Simulation summary

We ran r2SCAN+rVV10 on the band of the Si-O stretch of OH bonded to Si (mixed with the bend of OH bonded to Si; the lower in wavenumber of 2 such; one mode per cell) at the reacting site before the step O-HfCl2(OH)* + H2O → O-HfCl(OH)2* + HCl (earlier: HfCl4 binds at O-H and loses Cl as HCl, then H2O replaces the grafted group's Cl with OH, releasing HCl) on OH-terminated α-cristobalite SiO2(101) with 4.9 single Si-OH groups per nm² (cell covering 1.6 square nanometres) (remark: not checked against measurements) and found that its per-cell infrared absorption intensity for light polarized normal to the surface is 48 km/mol.

When the band of the bend of SH bonded to Hf and Zn (the highest in wavenumber of 4 such; one mode per cell) at the reacting site after the step S-H* + HfCl4 → S-HfCl3* + HCl on one-third dissociated H2S monolayer on zinc-blende ZnS(110) (one molecule per surface Zn, fragments SH and H) (cell covering 1.2 square nanometres) is calculated with r2SCAN+rVV10 (remark: not checked against measurements; the product may have lower forms), the per-cell infrared absorption intensity for light polarized normal to the surface is 3.1 km/mol.

When the band of the up-and-down vibration of H bonded to three Mo (mixed with the in-plane vibration of H bonded to three Mo; one mode per cell) at the reacting site before the step F* + H* → HF (earlier: HF dissociates at a bond to H) on uncovered (110) face of molybdenum (cell covering 1.1 square nanometres) is calculated with r2SCAN+rVV10 (remark: not checked against measurements), the per-cell infrared absorption intensity for light polarized normal to the surface is 0.7 km/mol.

We ran r2SCAN+rVV10 on the band of the scissor of SbH2 bonded to Si (one mode per cell) at the reacting site after the step SbH3(g) → SbH2* + H* (at the two atoms of one dimer (bare Si and bare Si)) on silicon (001) (clean, 2x1 reconstruction) (cell covering 2.4 square nanometres) (remark: not checked against measurements; the product may have lower forms) and found that its per-cell infrared absorption intensity for light polarized normal to the surface is 0.0 km/mol.

We ran rev-vdW-DF2 on the band of the antisymmetric N-H stretch of hydrogen-bonded NH2 bonded to Hf and Si (one mode per cell) at the reacting site after the step N-H* + HfCl4 → N-HfCl3* + HCl on β-phase Si3N4 (0001) surface with areal densities of 6.0 NH2/nm² and 6.0 NH/nm² (cell covering 1.5 square nanometres) (remark: not checked against measurements; the product may have lower forms) and found that its per-cell infrared absorption intensity for light polarized normal to the surface is 24 km/mol.

We ran PBEsol on the band of the bend of CH bonded to two C, Ir and Ru (the 3rd highest in wavenumber of 3 such; 2 modes per cell) at the reacting site after the step Ru(EtCp)2 → C14H17Ru* + H* (Ru(EtCp)2 dissociates at a C-H bond of an ethyl's CH3) on uncovered (111) face of iridium (cell covering 1.0 square nanometres) (remark: not checked against measurements; the product may have lower forms) and found that its per-cell infrared absorption intensity for light polarized normal to the surface is 120 km/mol.

When the band of the O-H stretch of OH bonded to three Y (2 modes per cell) at the reacting site before the step O-H* + MoO2Cl2 → O-MoO2Cl* + HCl on hydroxylated bixbyite-type Y2O3(111) (3.1 bridging OH nm⁻²) (cell covering 1.9 square nanometres) is calculated with PBEsol (remark: not checked against measurements; rough, from few k-points), the in-plane IR intensity per cell (x + y) is 0.1 km/mol.

When the band of the rock of CH3 bonded to N (mixed with the antisymmetric N-C stretch of CH3 bonded to N; the 2nd highest in wavenumber of 3 such; 2 modes per cell) at the reacting site after the step SiMe3(NMe2) → SiMe3* + NMe2* on Ru(0001), with a quarter layer of O in hcp hollows (2×2) (1.0 nm² cell) is calculated with r2SCAN+rVV10 (remark: not checked against measurements; the product may have lower forms), the per-cell infrared absorption intensity for light polarized normal to the surface is 0.7 km/mol.

We ran r2SCAN+rVV10 on the band of the antisymmetric La-O stretch of O bonded to three La and Si (mixed with the skeletal bend at Si bonded to three C and O; skeletal bend at La bonded to six O; one mode per cell) at the reacting site after the step O-H* + SiMe3(NMe2) → O-SiMe3* + HNMe2 on hydroxylated hexagonal La2O3(0001), with 10.0 OH per nm² (1.2 nm² cell) (remark: not checked against measurements; one of several forms of this termination; the product may have lower forms; less sure, as it couples to atoms that were held) and found that its per-cell infrared absorption intensity for light polarized normal to the surface is 0.0 km/mol.

When the band of the O-H stretch of weakly hydrogen-bonded OH bonded to two Al (3 modes per cell) at the reacting site after the step O-H* + HfBr4 → O-HfBr3* + HBr on hydroxyl-terminated α-Al2O3(0001) (15.3 μ-OH/nm²) (cell covering 1.4 square nanometres) is calculated with PBEsol (remark: not checked against measurements; the product may have lower forms; rough, from few k-points), the in-plane IR intensity per cell (x + y) is 760 km/mol.

We ran r2SCAN+rVV10 on the band of the bend of OH bonded to Ta (the 3rd highest in wavenumber of 3 such; one mode per cell) on a-Ta2O5 surface at a coverage of 4.7 OH/nm² (cell covering 1.3 square nanometres) (remark: not checked against measurements; one small patch, and a learned potential made the glass; less sure, as it couples to atoms that were held) and found that its per-cell infrared absorption intensity for light polarized normal to the surface is 24 km/mol.

When the band of the O-H stretch of weakly hydrogen-bonded OH bonded to two Hf (the higher in wavenumber of 2 such; one mode per cell) at the reacting site before the step O-HfCl3* + H2O → O-HfCl2(OH)* + HCl (earlier: HfCl4 binds at O-H and loses Cl as HCl) on amorphous HfO2 with 6.7 OH per nm² (1.2 nm² cell) is calculated with PBEsol (remark: not checked against measurements; one small patch, and a learned potential made the glass), the per-cell infrared absorption intensity for light polarized normal to the surface is 1.2 km/mol.

When the band of the rock of NH2 bonded to Ga and Hf (one mode per cell) at the reacting site after the step N-H* + HfCl4 → N-HfCl3* + HCl on GaN(10-10) with all Ga on-top sites singly occupied by NH2 and all N on-top sites by H (cell covering 1.0 square nanometres) is calculated with PBEsol (remark: not checked against measurements; the product may have lower forms), the per-cell infrared absorption intensity for light polarized normal to the surface is 1.4 km/mol.

We ran rev-vdW-DF2 on the band of the symmetric Mo-Cl stretch of Cl bonded to Cu and Mo (one mode per cell) at the reacting site after the step MoO2Cl2 → MoOCl2* + O* on uncovered (111) face of copper (cell covering 0.9 square nanometres) (remark: not checked against measurements; the product may have lower forms) and found that its per-cell infrared absorption intensity for light polarized normal to the surface is 5.6 km/mol.

When the band of the antisymmetric As-H stretch of AsH2 bonded to Ge (one mode per cell) at the reacting site after the step AsH3(g) → AsH2* + H* (at the two atoms of one dimer (bare Ge and bare Ge)) on germanium (001) (clean, 2x1 reconstruction) (cell covering 2.6 square nanometres) is calculated with rev-vdW-DF2 (remark: not checked against measurements; the product may have lower forms), the per-cell infrared absorption intensity for light polarized normal to the surface is 4.0 km/mol.

We ran rev-vdW-DF2 on the band of the bend of GeH bonded to three Si (2 modes per cell) at the reacting site after the step O-H* + HfCl4 → O-HfCl3* + HCl on Si0.5Ge0.5(100) with OH on the Si atom and H on the Ge atom of every dimer, alternating sides along the row (cell covering 1.2 square nanometres) (remark: not checked against measurements; one random arrangement of the alloy; the product may have lower forms) and found that its per-cell infrared absorption intensity for light polarized normal to the surface is 0.8 km/mol.

We ran rev-vdW-DF2 on the band of the Al-C stretch of C bonded to Al and O (one mode per cell) at the reacting site after the step Mo(CO)6 → Mo(CO)5* + CO* on uncovered (111) face of aluminum (cell covering 1.1 square nanometres) (remark: not checked against measurements; the product may have lower forms) and found that its per-cell infrared absorption intensity for light polarized normal to the surface is 0.2 km/mol.

We ran PBEsol on the band of the umbrella of CH3 bonded to N (mixed with the antisymmetric deformation of CH3 bonded to Si; 2 modes per cell) at the reacting site after the step SiMe3(NMe2) → SiMe3* + NMe2* on GaAs(110) (bare) (cell covering 1.4 square nanometres) (remark: not checked against measurements; the product may have lower forms) and found that its per-cell infrared absorption intensity for light polarized normal to the surface is 2.1 km/mol.

When the band of the Al-O stretch of O bonded to Al and three Zn (mixed with the motion of the slab's own bonds; one mode per cell) at the reacting site before the step AlMe2* → AlMe* + Me* (earlier: AlMe3 monomer dissociates at its bond to Me) on bare amorphous InGaZnO4 (1.2 nm² cell) is calculated with PBEsol (remark: not checked against measurements; one small patch, and a learned potential made the glass; rough, from few k-points), the in-plane IR intensity per cell (x + y) is 430 km/mol.

When the band of the rock of CH2 bonded to C and Ru (mixed with the rock of CH3 bonded to C; C-C stretch of CH3 bonded to C; the higher in wavenumber of 2 such; one mode per cell) at the reacting site after the step Ru(dmbd)(CO)3 → Ru(dmbd)(CO)2* + CO* (dmbd = 2,3-dimethylbutadiene) on uncovered (110) face of tungsten (cell covering 1.1 square nanometres) is calculated with PBEsol (remark: not checked against measurements; the product may have lower forms), the per-cell infrared absorption intensity for light polarized normal to the surface is 0.3 km/mol.